Q: What does harmonic transition-state theory on optB88-vdW//rev-vdW-DF2 give for the reaction Ni(Cp)* + O* → Ni(cyclo[CCHCHCHCH])* + OH* on Ni(111) (remark: the same calculation in rev-vdW-DF2 missed its lab check on barriers; an adsorbate's ring lies on the surface, and has nearly left its metal)?
A: The log10 of the backward rate constant in site⁻¹ s⁻¹ at 300 °C and unit coverages is 3.6.

Q: What does rev-vdW-DF2 on r2SCAN+rVV10 geometries give for one Zr atom on substrate-free monolayer 1H-MoSe2 with an isolated O_Se point defect in the top Se sublayer (remark: not checked against measurements; the top is a crossing of two electronic states; the highest hop lies on one face, not in the crossing; a lower state that displaces an atom of the sheet isn't counted)?
A: The barrier to cross the sheet from its most stable binding site is 1.98 eV.

Task: estimate the hybrid DFT (HSE06) result for the oxygen-oxygen pair (O_i–O_i) in ZnGaInO4 (P2/m) (ordered cations, spin moment of 0 μB in the +2 charge state and 1 μB in the +1 charge state, with the +2 state in a metastable geometry) (remark: a lower electronic state was found; one charge is never the lowest (negative U); the pair isn't bound at some charges; one vibration describes it poorly; such barriers missed their lab check, and real ones can be far lower).
Answer: E_b,n (classical, CC diagram, q = +2 before capture) 0.12 eV and classical hole-capture energy barrier from the crossing of the configuration-coordinate curves, initial charge +1 0.54 eV

Q: What does hybrid DFT (HSE06) give for an O vacancy with added Cl near the interface of amorphous Al2O3 on ZnO(11-20) (within non-crystalline Al2O3, 0.5 Å from interface no. 1) (remark: one site in one model)?
A: The total spin magnetization in charge state +1 is 0.00 μ_B, the nearest-neighbor distance of the Cl atom, to Al, charge state +1 is 2.237 Å and the IAO atomic charge of Cl for the defect in charge state +1 is -0.34 e.

Task: estimate the DFT (r2SCAN) result for an O atom (bonded to 1 In and 3 Zn; 2.82 Å from the defect) at an O vacancy holding one H (charge +1; as H on metal; the missing O was bonded to 1 Ga and 3 Zn; nearest metals Zn at 1.6 Å, Ga at 2.3 Å, Zn at 2.5 Å, Ga at 3.0 Å and Zn at 3.2 Å) in amorphous InGaZnO_x (In/Ga/Zn molar ratio 1/3/6) (remark: not checked against measurements; a learned potential made the glass; without the cell's charged background, about 0.2 eV higher per unit of positive charge; with the core hole its sign may differ).
Answer: initial-state contribution to the O 1s binding energy shift from the average over O atoms in the defect-free film -0.27 eV and O 1s binding energy shift in the initial-state approximation, relative to the same atom without the defect 0.32 eV

Q: What does PBE0-D3(BJ)//ωB97X-D3(BJ) give for the protonolysis reaction TiF4(g) + CH3CH2OH(g) → Ti(CH3CH2O)F3(g) + HF(g) (remark: the same calculation in ωB97M-V missed its lab check on transition metals' reaction enthalpies)?
A: The molar reaction enthalpy Δ_rH at T = 298 K is 16.4 kJ mol⁻¹.

Task: estimate the PBEsol ΔSCF on r2SCAN+rVV10 geometries result for a Mo atom (in F6Mo; bonded to 6 F, and to Ge of the surface) of reacted MoF6 (split into F5Mo (on Ge) and F (on Si)) on Si0.5Ge0.5(100), with OH on each dimer's Si and H on its Ge, on alternate sides of the row (coverage 0.82 per nm²) (remark: not checked against measurements; one random arrangement of the alloy; other products may be lower; less sure, as electrons probably drifted into a level that the hole pulls down; functionals disagree widely; less sure for a transition metal in a compound).
Answer: Mo 3d5/2 core-level shift with respect to Mo bound to 6 F atoms in gaseous MoF6 -7.32 eV

Q: What does DFT (r2SCAN) give for ruthenium diffusion by exchange with a vacancy in AlRh (Pm-3m) (on the Rh sublattice, in a pair with one Rh vacancy)?
A: The Bader charge of Ru in the lowest-energy configuration is -2.36 e, the magnetic moment of Ru in the lowest-energy state is 0 μ_B, the ΔV_rel (ground state) is -4.6 Å^3, the d_min(Ru-Al) in the lowest-energy configuration is 2.56 Å and the d_min(Ru-Rh) in the lowest-energy configuration is 2.99 Å.

Q: What does BEEF-vdW on rev-vdW-DF2 geometries give for an ordered monolayer of the carboxylic acid C13H26O2 (R-COOH → RCOO* + ½ H2, R = dodecyl) on adsorbate-free ZrN(100) (molecular coverage 3.18 nm⁻², 1 per periodic cell) (remark: not checked against measurements)?
A: The average reaction energy per adsorbate (uncoated surface and gas as reference, negative = favourable) is -3.63 eV and the work function Φ of the uncoated substrate is 2.71 eV.

Task: estimate the rev-vdW-DF2 with HSE06 band edges result for potassium in an interstitial position (K_i) in rhombohedral Sb2Te3 (using elemental reference phases for the atomic chemical potentials) (remark: an unsure finite-size correction; a lower state may be missing; not converged with the cell's size; not checked against measurements).
Answer: defect formation energy with E_F halfway between the VBM and CBM -0.15 eV and thermodynamically stable charge state at E_F = E_VBM + E_g/2 1 e

Q: What does PBEsol + defect scattering theory give for the nitrogen-vacancy pair (N_i–V_Si) in TiSi2 (Cmcm) (vacant Si 4c position whose closest neighbor is Si, 2.38 Å away) (remark: not checked against measurements)?
A: The direction-averaged residual resistivity per atomic percent in the dilute limit is 39.4 μΩ cm per at.%.

Q: What does PBE0-D3(BJ)/SMD//B3LYP-D4 give for Mo–O bond cleavage in MoO2(OH)-OMoO2OH (a cluster model of MoO3) by H3PO4 in aqueous solution (explicit solvation by 2 extra H2O, etchant conc. 1 M, alternate mechanism to the lowest found, via initial addition of the new ligand to the metal) (remark: this method missed its lab check; the metal has fewer neighbors than in many solids, so may react far more easily than its film; the metal may hold too few waters; ωB97M-V's barriers on metals are below measured ones; forms with a further bridge, which can be much lower, were left out)?
A: The activation free energy at 25 °C (largest rise from the reactants or any earlier minimum) is 32.7 kJ mol⁻¹.

Task: estimate the r2SCAN+rVV10//rev-vdW-DF2 result for the reaction AlH(CH3)2* → AlH(CH3)* + CH3* on Al-terminated θ-CuAl2(001) precovered with 2.2 dmap per nm² (1.83 nm² cell, dmap: 1-dimethylamino-2-propoxide) (remark: the same calculation in rev-vdW-DF2 missed its lab check on clean surfaces' barriers; the surface itself rearranges; the layer rearranges into a higher form than its reference, and a lower one may exist).
Answer: transition-state energy relative to the separately adsorbed products 1.07 eV and E_TS relative to the gas-phase reactant -0.71 eV

Q: What does PBEsol on r2SCAN+rVV10 geometries give for the TiN/o-Hf0.5Zr0.5O2/TiN stack in short circuit ((001)-oriented Pca2_1 film, Ti-terminated (111) electrodes) (8 cation planes thick, ordered alloy, rock-salt TiN strained to fit the film, abrupt single-domain model, polarization counted from cubic fluorite, with Sc in place of all the outermost cations and 1/2 O removed for each outermost cation at its top interface, polarized away from the top interface) (remark: not checked against measurements; the film became distorted at an interface)?
A: The out-of-plane electric field in the film (negative when opposite to the polarization) is -8.5 MV/cm.

Q: What does r2SCAN on HSE06 geometries give for Li on Al's site next to S on N's site in wurtzite AlN (P63mc) (charge 0, spin 1/2, about Cs symmetry, nucleus: N with 4 Al at 1.89 to 1.90 Å, 2.87 Å from the atom with the most spin, mean of 2 alike) (remark: in a test radical the isotropic part was over 25% off the all-electron value)?
A: The ¹⁴N Fermi contact hyperfine constant is 5.03 MHz and the ¹⁴N anisotropic hyperfine constant b (A∥ = a + 2b) is 3.08 MHz.

Q: What does LDA on r2SCAN+rVV10 geometries give for a vacuum-separated HfO2 (001) slab containing 6 cation layers and constructed from the monoclinic structure (space group P21/c) ((2×1) surface supercell, unpassivated, 2 In_Hf + 1 V_O per 53 Å², dopants in the central layers) (remark: not checked against measurements)?
A: The E_sol(In) per In, bixbyite In2O3 absorbed, monoclinic HfO2 expelled is 1.043 eV per In and the unsigned change in vacuum-level step relative to the undoped film is 0.47 eV.

Q: What does LAK on r2SCAN geometries give for Mn-doped GaN (P63mc, 2.78% of Ga sites substituted, 1.2×10²¹ cm⁻³) (ordered neutral dopants, r2SCAN lattice parameters of the pristine host, site symmetry 3m, spin-orbit coupling neglected) (remark: not checked against measurements)?
A: The calculated band gap E_g of the undoped host is 2.704 eV.

Q: What does RPBE on r2SCAN geometries give for Mg on W's site in amorphous W50Si20N30 (mean over sites) (remark: not checked against measurements; a learned potential made the glass; other atoms move most in some hops; some hops end in hardly any well; sites were chosen for an easy hop of the host's atom)?
A: The E_m into a neighbouring V_W is 0.31 eV.

Q: What does B3LYP-D4/C-PCM with no outer waters give for [Mn(NO3)2(H2O)4] in aqueous solution (pentagonal bipyramidal, sextet, ligand bound by 3 O; ligand, in any protonation state: nitrate)?
A: The length of the O–H bond to the most positive H atom is 0.971 Å, the zero-point vibrational energy is 336.4 kJ mol⁻¹ and the coordination number of manganese is 7.

Task: estimate the DFT (r2SCAN) result for an O atom (bonded to 1 In and 2 Ga at 1.86 to 2.13 Å) in amorphous indium gallium oxide with an atomic In:Ga ratio of 1:5 (undefected host, quenched structure no. 3) (remark: such values missed their lab check; a learned potential made the glass).
Answer: ¹⁷O quadrupolar coupling constant C_Q 5.87 MHz and EFG asymmetry parameter η 0.25

Task: estimate the rev-vdW-DF2//r2SCAN+rVV10 result for the reaction 1/2 F2(g) → F(surface) on initially bare cubic TaN(100), after adsorbing 15.6 F per nm² (0.77 nm² cell) (remark: not checked against measurements; a rebuilt layer, which a real surface needn't reach; r2SCAN+rVV10's magnetism here may be an artefact; the slab may be too thin; the starting surface has a lower form).
Answer: mean energy of reaction for building up this coverage from zero -4.33 eV and average ΔE of reaction over the coverage range from 10.4 per nm² to the present coverage -4.16 eV

Task: estimate the hybrid DFT (HSE06) result for the indium-tantalum pair (InHf–TaHf) in m-HfO2 (charge +1, spin 1/2, about C1 symmetry, nucleus: In with 7 O at 2.11 to 2.37 Å, part of the defect, 2.2 Å from the atom with the most spin) (remark: the isotropic part lacks core polarization).
Answer: ¹¹⁵In isotropic hyperfine constant -67.5 MHz and anisotropic ¹¹⁵In hyperfine interaction constant b (A∥ = a + 2b) -1.71 MHz

Q: What does DFT (r2SCAN) give for an O atom (neighbours Ga at 1.84 Å (which has 4 O), Ga at 1.89 Å (4 O), In at 2.35 Å (6 O), In at 2.54 Å (3 O); 3.66 Å from the defect) at an O vacancy holding one H (charge -1; as H on metal; the missing O was bonded to 1 In and 3 Ga; nearest metals Ga at 1.7 Å, Ga at 1.9 Å, Ga at 2.2 Å, In at 2.5 Å and Ga at 3.4 Å) in amorphous In-Ga oxide (In:Ga = 1:2) (remark: such values missed their lab check; a learned potential made the glass; it may ionize in a larger cell; metals trap two of the electrons, and in HSE06 such forms are almost never as stable as charge +1)?
A: The ¹⁷O quadrupolar coupling constant C_Q is -4.61 MHz and the EFG asymmetry parameter η is 0.47.

Task: estimate the HSE06+D3(BJ) result for S substituting for O near the interface of amorphous HfO2 on single-layer WS2 (z = 3.0 Å into a-HfO2 (z = 0 at interface 1), bonding neighbors: 3 Hf) (remark: one site in one model).
Answer: total spin magnetization in charge state +3 1 μ_B, nearest-neighbor distance of the S atom, to O, charge state +3 1.554 Å, IAO atomic charge of S for the defect in charge state +3 0.55 e and Hirshfeld spin moment of the S atom carrying the most spin, charge state +3 0.58 μ_B